DFT results

vdW-DF run on D022 VAl3 finished: near-Fermi-level density of states (DOS, window half-width ≈ 0.4 eV) = 0.249 states/eV per atom
PBEsol run on ordered Hf0.5Ti0.5Si (#166) finished: near-Fermi-level density of states (DOS, window half-width ≈ 0.4 eV) = 0.271 states/eV per atom
AM05 run on TaSi3C4 (P3m1) finished: near-Fermi-level density of states (DOS, window half-width ≈ 0.4 eV) = 0.283 states/eV per atom
PBEsol run on Pt3Al7 (#229), Ge at the Al position (Ge_{Al}) (4-fold site), doped with 7.14% germanium (remark: doubtful) finished: near-Fermi-level density of states (DOS, window half-width ≈ 0.4 eV) = 0.229 states/eV per atom
r2SCAN+SOC run on W2MoN3 (P-6m2), under +2% of biaxial strain in the (0001) plane finished: near-Fermi-level density of states (DOS, window half-width ≈ 0.4 eV) = 0.538 states/eV per atom
PBEsol run on Tl2VCS (P-6m2) finished: near-Fermi-level density of states (DOS, window half-width ≈ 0.4 eV) = 0.501 states/eV per atom, spin polarization P close to the Fermi level = 47.30 %, largest single-site spin moment (m_max) = 0.709 Bohr magnetons
PBE run on NbMoPd2Si2 (#31) finished: near-Fermi-level density of states (DOS, window half-width ≈ 0.4 eV) = 0.578 states/eV per atom
PBEsol run on TiWPd2Si4 (#123) finished: near-Fermi-level density of states (DOS, window half-width ≈ 0.4 eV) = 0.497 states/eV per atom
PBEsol run on ordered Hf0.6Zr0.4N (#71), C at the N position (C_{N}) (site 3 of 3), doped with 20% carbon finished: near-Fermi-level density of states (DOS, window half-width ≈ 0.4 eV) = 0.285 states/eV per atom
LDA run on TaNbRu6 (C2/m), neutral Ru vacancy (next to 1 Nb, 8 Ru and 3 Ta), 32-atom cell finished: near-Fermi-level density of states (DOS, window half-width ≈ 0.4 eV) = 1.022 states/eV per atom
TPSS run on GeSi3C3Sn (P3m1), Pb substituting for Ge, 1 in 4 finished: near-Fermi-level density of states (DOS, window half-width ≈ 0.4 eV) = 0.189 states/eV per atom
rSCAN run on Mo2WGeSi5 (Cm) finished: near-Fermi-level density of states (DOS, window half-width ≈ 0.4 eV) = 0.111 states/eV per atom
PBEsol run on Pt3PdSi2 (C222), Au substituting for Pd, 1 in 4 finished: near-Fermi-level density of states (DOS, window half-width ≈ 0.4 eV) = 0.311 states/eV per atom
r2SCAN run on ZrMoN2 (#187), Hf at the Zr position (Hf_{Zr}), doped with 25% hafnium finished: near-Fermi-level density of states (DOS, window half-width ≈ 0.4 eV) = 0.457 states/eV per atom
PBEsol run on PdTa2S4Se2, As at the Se position (As_{Se}) (10-fold site) in a sheet, doped with 25% arsenic finished: near-Fermi-level density of states (DOS, window half-width ≈ 0.4 eV) = 0.241 states/eV per atom
PBEsol run on WC-type NbN finished: near-Fermi-level density of states (DOS, window half-width ≈ 0.4 eV) = 0.134 states/eV per atom
PBEsol run on TiV3O8 (P2/m) finished: near-Fermi-level density of states (DOS, window half-width ≈ 0.4 eV) = 0.458 states/eV per atom, spin polarization P close to the Fermi level = 79.84 %, largest single-site spin moment (m_max) = 1.133 Bohr magnetons
PBE run on NbO (#221) finished: near-Fermi-level density of states (DOS, window half-width ≈ 0.4 eV) = 0.398 states/eV per atom
PBE run on IrPd2NiGe2 (P-4m2), neutral Ir-on-Ni antisite, 24-atom cell finished: near-Fermi-level density of states (DOS, window half-width ≈ 0.4 eV) = 0.469 states/eV per atom
r2SCAN run on ordered W0.875Mo0.125 (#12) finished: near-Fermi-level density of states (DOS, window half-width ≈ 0.4 eV) = 0.444 states/eV per atom
r2SCAN run on TaPtS4, sheet (remark: doubtful) finished: near-Fermi-level density of states (DOS, window half-width ≈ 0.4 eV) = 0.445 states/eV per atom
PBEsol run on Ru2CuAg (#10) finished: near-Fermi-level density of states (DOS, window half-width ≈ 0.4 eV) = 1.171 states/eV per atom, mixing energy relative to RuCu and RuAg in the R-3m structure = 27.61 meV atom⁻¹
PBE run on CaPd2Si2 (#139), neutral Pd vacancy (V_{Pd}), supercell of 25 atoms finished: near-Fermi-level density of states (DOS, window half-width ≈ 0.4 eV) = 0.505 states/eV per atom
PBE+D3(BJ) run on ordered NbS1.5Se0.5 (#156), neutral S vacancy (V_{S}) (site 2 of 3), supercell of 24 atoms (remark: doubtful) finished: near-Fermi-level density of states (DOS, window half-width ≈ 0.4 eV) = 0.574 states/eV per atom
r2SCAN run on ScSe (I4/mmm), Br substituting for Se, under -1.6% of biaxial strain in the (001) plane, 1 in 16 finished: near-Fermi-level density of states (DOS, window half-width ≈ 0.4 eV) = 0.592 states/eV per atom
PW91 run on Y2AuCuSb4 (#115), neutral Cu-on-Y antisite defect (Cu_{Y}), supercell of 32 atoms finished: near-Fermi-level density of states (DOS, window half-width ≈ 0.4 eV) = 0.342 states/eV per atom
r2SCAN run on NbSnS4, sheet finished: near-Fermi-level density of states (DOS, window half-width ≈ 0.4 eV) = 0.345 states/eV per atom, average in-plane Young's modulus of the sheet = 69.28 N/m
r2SCAN run on BaPtSi3 (#107), Cs at the Ba position (Cs_{Ba}), site fraction 1/5 finished: near-Fermi-level density of states (DOS, window half-width ≈ 0.4 eV) = 0.321 states/eV per atom
PBEsol run on LiYHfZr (#156), neutral Li vacancy (V_{Li}), supercell of 36 atoms finished: near-Fermi-level density of states (DOS, window half-width ≈ 0.4 eV) = 1.117 states/eV per atom
PBE run on SnGe6Si3 (R3m), Bi substituting for Ge (site 3 of 6), 1 in 18 (remark: doubtful: it relaxed to a cell whose proportions differ from the given one's by over 8%) finished: near-Fermi-level density of states (DOS, window half-width ≈ 0.4 eV) = 0.164 states/eV per atom
r2SCAN run on Ti2WSi3Ge3 (C2) finished: near-Fermi-level density of states (DOS, window half-width ≈ 0.4 eV) = 0.297 states/eV per atom, mixing energy relative to Ti2WGe6 and Ti2WSi6 in the C222 structure = 27.41 meV atom⁻¹
PW91 run on PtTe (R-3m), P substituting for Te, under +1% of biaxial strain in the (0001) plane, 1 in 14 finished: near-Fermi-level density of states (DOS, window half-width ≈ 0.4 eV) = 0.455 states/eV per atom